Calculated properties

the gas-phase reaction LaCp3 + NH3 → LaCp2(NH2) + CpH; transition-state theory on PBE0-D3(BJ) (remark: not checked against measurements; the saddle lies below the separated products; the barrier from the reactants' complex may be much higher); log10 of the effective first-order rate constant in s⁻¹ for 100 Pa of coreactant at 200 °C: -6.2; log10 of the effective first-order rate constant in s⁻¹ for 100 Pa of coreactant at 300 °C: -4.6; log10 of the effective first-order rate constant in s⁻¹ for 100 Pa of coreactant at 400 °C: -3.4
the reaction CH2* → CH* + H* on Ir(211); harmonic transition-state theory on r2SCAN+rVV10//rev-vdW-DF2 (remark: the same calculation in rev-vdW-DF2 missed its lab check on barriers); 200 °C forward rate constant, log10(k/s⁻¹): 8.5; 300 °C forward rate constant, log10(k/s⁻¹): 9.3; 400 °C forward rate constant, log10(k/s⁻¹): 9.8; log10(k_rev/s⁻¹) at 300 °C, per site at unit coverages: 4.3
alpha-quartz silica [P3₂21, no. 154], C_{O}–B_{Si}, global-minimum configuration found for each charge state; HSE (remark: not checked against measurements); defect relaxation volume in charge state -1 at EF = E_VBM: -1.3 Å^3; ΔV_rel (q = -1, EF = EC): -18.2 Å^3
2-atom Ir cluster on the TiN(111) surface terminated with a monolayer of NH substituting for the next N layer, most stable structure located, not reacted with the substrate; GGA-PBEsol (remark: the same calculation in r2SCAN+rVV10 missed its lab check; rests on an intact structure that is metastable against reacting with the surface; an idealized termination); cluster binding energy per atom vs. separated adatoms on the surface (positive = bound): -0.02 eV; energy cost of splitting off one atom as an isolated adatom: -0.03 eV; excess energy per atom relative to the bulk metal: 3.96 eV; E_bind per atom, free-atom reference (positive = stable): 4.42 eV
monoclinic hafnia, Moᵢ defect, net spin moment: 2 μB for charge +2, 1 μB for charge +1, metastable defect configuration for charge +1; r²SCAN (remark: such values missed their lab check); free-to-bound emission linewidth at 0 K (electron capture in charge state +2): 0.47 eV
polar Pca2₁ HfO₂ containing Mg on 3.12% of cation sites together with compensating O-site vacancies on 1.56% of O sites, (111) film, +3% biaxial strain, Hf₃₁MgO₆₃ SQS cell, homogeneous polarization switching via the tetragonal phase; GGA-PBEsol (remark: not checked against measurements; the tetragonal structure is no minimum here, so the path may pass by others); polarisation switching barrier: 31.4 meV per formula unit; ΔE(reversed − initial), same dopant site occupancy: 3.3 meV per formula unit; spontaneous polarisation along c, taken as half the switched charge: 40.8 μC/cm²
beta-Ga2O3 [C2/m], Ag on Ga's site, on the Ga site with 6 O neighbours at a mean 2.00 Å, net spin 0 μB at charge +2 and 1 μB at charge +1; r2SCAN + one-dimensional multiphonon theory with HSE06 coupling (remark: one charge would lose its carrier to a band; the host also self-traps holes; the repulsion is overstated; depends on where the coupling is taken; such values missed their lab check badly, and real capture can be far faster); direct multiphonon hole capture cross-section at room temperature, charge state +1: 2e-24 cm²
the gas-phase dissociation CuBr2 → CuBr + Br; PBE0-D3(BJ)//ωB97X-D3(BJ) (remark: not checked against measurements; the double hybrid and the other functionals disagree); BDE at 0 K: 2.32 eV
parallel bilayer of CdI2-type ZnCl2 on H-MoTe2 midway between AbA BcA and AbA CaB stacking, stacking listed bottom to top, anions in uppercase, layers strained to a common in-plane lattice constant; optB86b-vdW (remark: not checked against measurements; sensitive to the choice of valence shells); total energy relative to the AbA BcA stacking configuration: 15.19 meV per unit cell; perpendicular distance between facing atomic planes of neighbouring layers: 3.479 angstrom
near-interface oxygen vacancy in a-HfO₂/a-InGaZnO₄, site in the amorphous InGaZnO₄ film, 6.4 Å off interface 1, bonds to 1 gallium, 2 indium and 1 zinc; TASK (remark: one site in one model; shallow levels aren't counted; the defect moves or rebonds away from this site; a lower structure may be missing); stable charge state at the VBM of amorphous InGaZnO₄: 2 e; stable defect charge for the Fermi level at the bottom of the conduction band of amorphous InGaZnO₄: 0.00 e
gaseous BH(PH3), name: hydrido(phosphine)boron; ωB97X-D3(BJ); Hirshfeld charge q(B): -0.18 e; net Hirshfeld charge on the single-atom hydrogen ligand of the central boron: -0.06 e; q_Hirshfeld(PH3): 0.24 e; Hirshfeld atomic spin population of boron: 1.31; Hirshfeld spin density on the terminal H of the central B atom: 0.08; PH3 ligand spin population (Hirshfeld): 0.61
loss of one F atom from adsorbed CF₃ to the Cu(111) surface, leaving CF₂* and F*; RPBE//rev-vdW-DF2 (remark: not checked against measurements); ΔrE for separately adsorbed species: 0.44 eV
aqueous species MnCl₃(H₂O)₂⁻, trigonal bipyramidal, sextet; ωB97M-V/SMD//B3LYP-D4 with 12 explicit outer waters; summed IAO partial charge of the outer waters: -0.15 e
amorphous MoO₃ with 4.1 OH/nm² (model of the native oxide on Mo), reaction O-H* + Hf(NMe2)4 → O-Hf(NMe2)3* + HNMe2 (Hf(NMe2)4 = tetrakis(dimethylamido)hafnium) at a full inhibitor layer of (dimethylamino)trimethylsilane (bound by SiMe3(NMe2) + H* → SiC3H9* + C2H7N; 2.7 per nm²), 1.46 nm² supercell, gas pressure 10 Pa; transition-state theory on rev-vdW-DF2//r2SCAN+rVV10 (remark: not checked against measurements; a surface atom is drawn up, over an unknown barrier; from a constrained structure, not a true saddle; its electronic state is in doubt; may be too low, as electrons probably enter the slab's coarsely sampled conduction band; one patch of a glass that a learned potential made; the top may be a constrained point on the way into the layer; with estimated vibrations); kB T² d ln k/dT for the reaction from the adsorbed state at 250 °C: 0.88 eV; log10 k_fwd (k_fwd in s⁻¹, adsorbed reactant) at 250 °C: 3.3; log10 of the rate constant of the reverse reaction in s⁻¹ at 250 °C: -0.4; log10 γ (γ = reaction probability per collision) at 250 °C: -10.3
an extra Li atom in amorphous Si4O5N2, charge 0, mean over cells; r2SCAN+rVV10 on r2SCAN geometries (remark: not checked against measurements; a learned potential made the glass; charge or spin leaves the guest in some cells); migration energy barrier to a distance of 10 Å, referenced to the lowest site: 1.26 eV
gas-phase dissociative electron attachment e⁻ + Ti(NCO)(OMe)3 → Ti(OMe)3 + NCO⁻; PBE0-D3(BJ)//ωB97X-D3(BJ) (remark: not checked against measurements); thermochemical threshold at 0 K: 0.92 eV